Computed values

* pristine Mo(110) surface, reaction SiH2Cl2 → SiH2Cl* + Cl* (dissociative adsorption), 1.12 nm² cell: rev-vdW-DF2//r2SCAN+rVV10 (remark: not checked against measurements) adsorption energy prior to reaction, negative for binding -2.57 eV, energy of the product relative to the separated reactants -3.51 eV
* 4H-SiC(0001) with single-bilayer steps and hydrogen passivation everywhere but the reaction site, reaction SiH3Cl(g) → SiH3* + Cl* (dissociative adsorption; SiH3 goes to the C atom and Cl to the Si atom) at an atom of a step's edge and a top atom bonded to it (bare C and bare Si), 2.62 nm² cell: rev-vdW-DF2//r2SCAN+rVV10 (remark: not checked against measurements) adsorption energy prior to reaction, negative for binding -0.68 eV, energy of the product relative to the separated reactants -2.64 eV
* slab of Si(111) in which every first-layer atom is bonded to one CH3, etch step (*Si)3Si(CH3) + HCl(g) → (*Si)2SiCl(CH3) + *SiH (HCl breaking the Si-Si back bond), 1.15 nm² cell: RPBE//r2SCAN+rVV10 (remark: not checked against measurements) pre-reaction adsorption energy (negative = favorable) 0.03 eV, E(product) − E(separated reactants) 1.94 eV
* β-Si3N4(0001) substrate with reactive-site densities of 6.0 NH2/nm² and 6.0 NH/nm², reaction N-H* + WCl5 → N-WCl4* + HCl (first ligand exchange), 1.50 nm² cell: HSE06-D3(BJ)//r2SCAN+rVV10 (remark: not checked against measurements) adsorption energy prior to reaction, negative for binding -1.79 eV, energy of reaction from isolated reactants to adsorbed products, before any product desorbs -1.36 eV
* hydroxylated (0001) surface of α-quartz SiO2 with 9.7 geminal silanol groups nm⁻², etch step (*O)2SiF2 + HF(g) → (*O)SiF3 + *OH (HF breaking the Si-O back bond, with a neighbouring group of the surface as the proton's relay), 1.44 nm² cell: rev-vdW-DF2//r2SCAN+rVV10 (remark: not checked against measurements) pre-reaction adsorption energy, negative for a bound state -0.51 eV, E(product) − E(separated reactants) 0.11 eV, energy of reaction at the most stable site found, referenced to the separated reactants -0.29 eV
* AlN(0001), with OH on three in four of the top Al atoms and H2O on the rest, etch step *Al + *OH + HF(g) → *Al-F + H2O(g) (HF turning OH into H2O), 1.00 nm² cell: r2SCAN+rVV10 (remark: not checked against measurements; other bonds change too; the polar slab has an unscreened field; the surface is metastable, as it has a lower form) pre-reaction adsorption energy, negative for a bound state -0.89 eV
* hydroxylated bixbyite In2O3(111) with 3.4 bridging OH/nm², reaction O-H* + InCp → O-In* + CpH (first ligand exchange), 1.78 nm² cell: r2SCAN+rVV10 (remark: not checked against measurements) adsorption energy prior to reaction, negative for binding -1.47 eV, reaction energy after desorption of the gaseous product, relative to the separated reactants -0.12 eV, energy of reaction from isolated reactants to adsorbed products, before any product desorbs -0.74 eV, desorption energy of the gaseous product 0.63 eV
* Cl-covered Si0.75Ge0.25(001)-2×1, strained to the lattice of Si (−1.0%), reaction SiH4(g) + Cl* → H* + SiH3Cl(g) (exchange with a surface group; the two bonds swap partners) at a surface Si atom, 2.36 nm² cell: ωB97M-V//r2SCAN+rVV10 with a CCSD(T) cluster correction (remark: not checked against measurements; one random arrangement of the alloy) adsorption energy prior to reaction, negative for binding -0.15 eV, reaction energy after desorption of the gaseous product, relative to the separated reactants -0.03 eV, energy of reaction from isolated reactants to adsorbed products, before any product desorbs -0.12 eV
* zinc-blende ZnS(110), with one H2S for each top Zn, a third of them split into SH and H, reaction S-H* + MoO2Cl2 → S-MoO2Cl* + HCl (first ligand exchange), 1.22 nm² cell: r2SCAN+rVV10 (remark: not checked against measurements; the reference surface relaxed to a lower form) adsorption energy prior to reaction, negative for binding -0.83 eV, reaction energy after desorption of the gaseous product, relative to the separated reactants -0.26 eV, ΔE_rxn from the separated reactants to the separated products, at the most favourable site found -0.34 eV, energy of reaction from isolated reactants to adsorbed products, before any product desorbs -0.60 eV, desorption energy of the gaseous product 0.34 eV
* clean (111) surface of copper, etch step NF3(g) → F (on 3 Cu) + NF2 (on 1 Cu) (NF3 breaking its N-F bond), 0.88 nm² cell: rev-vdW-DF2//r2SCAN+rVV10 (remark: not checked against measurements) pre-reaction adsorption energy, negative for a bound state -0.10 eV, E(product) − E(separated reactants) -1.60 eV
* GaN (0001) surface, 2×2, Ga adatoms, otherwise adsorbate-free, reaction H2O(g) → OH* + H* (dissociative adsorption; OH goes to the Ga rest atom and H to the Ga adatom) at an adatom and the nearest rest atom (bare Ga and bare Ga), 1.05 nm² cell: RPBE//r2SCAN+rVV10 (remark: not checked against measurements) adsorption energy prior to reaction, negative for binding -0.66 eV, energy of the product relative to the separated reactants -0.99 eV
* Ir(111), with a quarter layer of O in fcc hollows (2×2), reaction Pt(MeCp)Me3 → C9H15Pt* + H* (dissociative adsorption), 1.02 nm² cell: RPBE//r2SCAN+rVV10 (remark: not checked against measurements) adsorption energy prior to reaction, negative for binding 0.26 eV, energy of the product relative to the separated reactants 0.79 eV, reaction energy for the lowest-energy site found, from separated reactants to product 0.83 eV
* otherwise H-covered Si(001)-2×1, reaction SiHCl3(g) → SiHCl2* + Cl* (dissociative adsorption) at the two atoms of one dimer (bare Ge and bare Ge), 2.36 nm² cell: r2SCAN+rVV10 (remark: not checked against measurements) adsorption energy prior to reaction, negative for binding -0.40 eV, energy of the product relative to the separated reactants -1.71 eV
* hydroxylated α-Al2O3(0001) with 15.3 bridging OH/nm², reaction O-H* + Ir(acac)3 → O-Ir(acac)2* + Hacac (first ligand exchange), 1.37 nm² cell: r2SCAN+rVV10 (remark: not checked against measurements; a structure isn't fully relaxed) adsorption energy prior to reaction, negative for binding -0.99 eV, reaction energy after desorption of the gaseous product, relative to the separated reactants 1.95 eV, ΔE_rxn from the separated reactants to the separated products, at the most favourable site found 0.87 eV, energy of reaction from isolated reactants to adsorbed products, before any product desorbs 0.32 eV
* a-HfO2 with 6.7 F/nm², ligand transfer F* + SiHCl(CH3)2 → Cl* + SiHF(CH3)2, which hands Cl to a top Hf atom (originally bonded to 5 F and 1 O), 1.19 nm² cell: rev-vdW-DF2//r2SCAN+rVV10 (remark: not checked against measurements; one patch of a glass that a learned potential made; the surface is metastable, as it has a lower form) pre-reaction adsorption energy, negative for a bound state -0.85 eV, ΔEr from isolated reactants to desorbed products -0.10 eV, energy of reaction from the isolated reactants to the adsorbed products, without desorption -0.53 eV, product desorption energy 0.43 eV
* clean Si0.25Ge0.75(001)-2×1, reaction SiH4(g) → SiH3* + H* (dissociative adsorption) at the two atoms of one dimer (bare Si and bare Si), 2.51 nm² cell: r2SCAN+rVV10 (remark: not checked against measurements; one random arrangement of the alloy) adsorption energy prior to reaction, negative for binding -0.34 eV, energy of the product relative to the separated reactants -2.21 eV